DFT results

formula & symmetry & functional & remark & result \\
\hline
HgRb$_2$S$_2$ & #57 & DFT-r2SCAN & - & rms displacement along one axis (S, 0 K) 6.4 pm; rms displacement along one axis (S, 300 K) 16.2 pm; rms displacement along one axis (Rb, 0 K) 5.7 pm; rms displacement along one axis (Rb, 300 K) 17.1 pm; rms displacement along one axis (Hg, 0 K) 4.5 pm; rms displacement along one axis (Hg, 300 K) 16.4 pm \\
strontium titanate & #11 & DFT-r2SCAN & - & rms displacement along one axis (O, 0 K) 6.2 pm; rms displacement along one axis (O, 300 K) 10.6 pm; rms displacement along one axis (Ti, 0 K) 3.9 pm; rms displacement along one axis (Ti, 300 K) 7.5 pm; rms displacement along one axis (Sr, 0 K) 4.1 pm; rms displacement along one axis (Sr, 300 K) 9.1 pm \\
Cu2MgSiSe4 & Pmn21 & DFT-r2SCAN & - & rms displacement along one axis (Mg, 0 K) 6.2 pm; rms displacement along one axis (Mg, 300 K) 12.2 pm; rms displacement along one axis (Si, 0 K) 4.8 pm; rms displacement along one axis (Si, 300 K) 9.1 pm; rms displacement along one axis (Cu, 0 K) 5.4 pm; rms displacement along one axis (Cu, 300 K) 13.2 pm \\
half-Heusler CdLiAs & #216 & DFT-r2SCAN & - & rms displacement along one axis (Li, 0 K) 9.8 pm; rms displacement along one axis (Li, 300 K) 14.4 pm; rms displacement along one axis (As, 0 K) 4.3 pm; rms displacement along one axis (As, 300 K) 9.6 pm; rms displacement along one axis (Cd, 0 K) 4.4 pm; rms displacement along one axis (Cd, 300 K) 11.3 pm \\
InSiTe$_3$ & #162 & DFT-r2SCAN & - & rms displacement along one axis (Si, 0 K) 5.1 pm; rms displacement along one axis (Si, 300 K) 11.5 pm; rms displacement along one axis (In, 0 K) 4.6 pm; rms displacement along one axis (In, 300 K) 13.7 pm; rms displacement along one axis (Te, 0 K) 4.2 pm; rms displacement along one axis (Te, 300 K) 12.1 pm \\
orthorhombic zinc germanium nitride & #33 & DFT-r2SCAN & - & rms displacement along one axis (N, 0 K) 4.9 pm; rms displacement along one axis (N, 300 K) 6.3 pm; rms displacement along one axis (Zn, 0 K) 4.0 pm; rms displacement along one axis (Zn, 300 K) 6.9 pm; rms displacement along one axis (Ge, 0 K) 3.3 pm; rms displacement along one axis (Ge, 300 K) 5.4 pm \\
CaAl2As2O7 & R32 & DFT-r2SCAN & - & rms displacement along one axis (As, 0 K) 4.0 pm; rms displacement along one axis (As, 300 K) 9.1 pm \\
BaSr2O3 & P-3m1 & DFT-r2SCAN & - & rms displacement along one axis (O, 0 K) 6.5 pm; rms displacement along one axis (O, 300 K) 9.8 pm; rms displacement along one axis (Sr, 0 K) 4.0 pm; rms displacement along one axis (Sr, 300 K) 8.3 pm; rms displacement along one axis (Ba, 0 K) 3.8 pm; rms displacement along one axis (Ba, 300 K) 9.0 pm \\
IrAsP & #14 & DFT-r2SCAN & - & rms displacement along one axis (P, 0 K) 4.0 pm; rms displacement along one axis (P, 300 K) 5.6 pm; rms displacement along one axis (As, 0 K) 3.3 pm; rms displacement along one axis (As, 300 K) 5.5 pm; rms displacement along one axis (Ir, 0 K) 2.5 pm; rms displacement along one axis (Ir, 300 K) 4.6 pm \\
Mg2FeH6 & Fm-3m & DFT-r2SCAN & - & rms displacement along one axis (H, 0 K) 14.3 pm; rms displacement along one axis (H, 300 K) 16.2 pm; rms displacement along one axis (Mg, 0 K) 5.8 pm; rms displacement along one axis (Mg, 300 K) 9.1 pm; rms displacement along one axis (Fe, 0 K) 3.8 pm; rms displacement along one axis (Fe, 300 K) 6.3 pm \\
Al$_3$GaP$_4$ & #215 & DFT-r2SCAN & - & rms displacement along one axis (Al, 0 K) 5.1 pm; rms displacement along one axis (Al, 300 K) 8.2 pm; rms displacement along one axis (P, 0 K) 4.7 pm; rms displacement along one axis (P, 300 K) 7.8 pm; rms displacement along one axis (Ga, 0 K) 4.2 pm; rms displacement along one axis (Ga, 300 K) 8.3 pm \\
alpha-lithium nitridovanadate & - & DFT-r2SCAN & - & rms displacement along one axis (Li, 0 K) 8.0 pm; rms displacement along one axis (Li, 300 K) 10.5 pm; rms displacement along one axis (N, 0 K) 5.4 pm; rms displacement along one axis (N, 300 K) 7.2 pm; rms displacement along one axis (V, 0 K) 3.5 pm; rms displacement along one axis (V, 300 K) 5.6 pm \\
Pr$_2$(C$_2$O$_4$)(HPO$_3$)$_2$·4H$_2$O & #2 & DFT-r2SCAN & The zero-point shift is larger than 1.5 eV, far beyond any that we have tested, so it's doubtful; By 300 K the gap moves by over half of itself, which is too much for a theory of second order & rms displacement along one axis (H, 0 K) 14.7 pm; rms displacement along one axis (H, 300 K) 20.6 pm; rms displacement along one axis (C, 0 K) 5.9 pm; rms displacement along one axis (C, 300 K) 11.7 pm; rms displacement along one axis (O, 0 K) 7.4 pm; rms displacement along one axis (O, 300 K) 15.4 pm \\
ZnCu$_2$SiSeS$_3$ & #8 & DFT-r2SCAN & - & rms displacement along one axis (Si, 0 K) 4.7 pm; rms displacement along one axis (Si, 300 K) 8.2 pm; rms displacement along one axis (S, 0 K) 4.9 pm; rms displacement along one axis (S, 300 K) 8.9 pm; rms displacement along one axis (Cu, 0 K) 5.2 pm; rms displacement along one axis (Cu, 300 K) 12.0 pm \\
Al7BN8 & Cm & DFT-r2SCAN & - & rms displacement along one axis (B, 0 K) 5.5 pm; rms displacement along one axis (B, 300 K) 6.4 pm; rms displacement along one axis (N, 0 K) 4.7 pm; rms displacement along one axis (N, 300 K) 5.7 pm; rms displacement along one axis (Al, 0 K) 4.1 pm; rms displacement along one axis (Al, 300 K) 5.4 pm \\
tarbuttite (zinc hydroxyphosphate) & - & DFT-r2SCAN & - & rms displacement along one axis (H, 0 K) 13.4 pm; rms displacement along one axis (H, 300 K) 16.6 pm; rms displacement along one axis (O, 0 K) 5.7 pm; rms displacement along one axis (O, 300 K) 9.6 pm; rms displacement along one axis (P, 0 K) 4.0 pm; rms displacement along one axis (P, 300 K) 7.5 pm \\